Task: estimate the PBEsol (partly with r2SCAN force constants) + T-matrix and Boltzmann transport result for the point defect Sn_{Zn} in sphalerite ZnSe (q = +2, no scattering by free electrons or holes) (remark: the same calculation in r2SCAN missed its lab check on dopants that give free carriers; the defect's scattering is probably a little low; the change in the bonds probably reaches beyond the atoms calculated).
Answer: 300 K lattice thermal conductivity at a defect density of 1E17 cm-3 18.1 W/m·K, lattice thermal conductivity at room temperature for a defect concentration of 1 × 10¹⁸ cm⁻³ 18.1 W/m·K, lattice thermal conductivity at room temperature for a defect concentration of 1 × 10¹⁹ cm⁻³ 17.7 W/m·K, phononic thermal conductivity at room temperature with 1 × 10²⁰ defects per cubic centimeter 14.8 W/m·K and phonon heat conductivity for 1 × 10²¹ defects per cubic centimeter at room temperature 7.75 W/m·K

Q: What does r2SCAN + T-matrix and Boltzmann transport give for the point defect Cr_{C} in diamond (C) (charge state 0, 2 unpaired spins, defect concentration 1e20 cm⁻³) (remark: this method missed its lab check; leaves out scattering by the defect's spin or reorientation)?
A: The κ_L (300 K, defect mass perturbation only) is 698 W/m·K and the κ_L (300 K, defect IFC perturbation only) is 751 W/m·K.

Task: estimate the PBEsol (partly with r2SCAN force constants) + T-matrix and Boltzmann transport result for the point defect Si_{Ge} in diamond-cubic Ge (uncharged) (remark: the same calculation in r2SCAN missed its lab check; the host's gap nearly or wholly closes in this functional).
Answer: 300 K lattice thermal conductivity at a defect density of 1E17 cm-3 49.9 W/m·K, lattice thermal conductivity at room temperature for a defect concentration of 1 × 10¹⁸ cm⁻³ 49.9 W/m·K, lattice thermal conductivity at room temperature for a defect concentration of 1 × 10¹⁹ cm⁻³ 49.3 W/m·K, phononic thermal conductivity at room temperature with 1 × 10²⁰ defects per cubic centimeter 45.1 W/m·K and phonon heat conductivity for 1 × 10²¹ defects per cubic centimeter at room temperature 30.4 W/m·K

Q: What does HSE06 (partly with r2SCAN force constants) + T-matrix and Boltzmann transport give for the point defect As_{O} in rock-salt MgO (charge 0, 1 unpaired e⁻, defect conc. 1E20/cm³) (remark: the same calculation in r2SCAN missed its lab check; leaves out scattering by the defect's spin or reorientation)?
A: The κ_L (300 K, defect mass perturbation only) is 45.8 W/m·K and the κ_L (300 K, defect IFC perturbation only) is 33.1 W/m·K.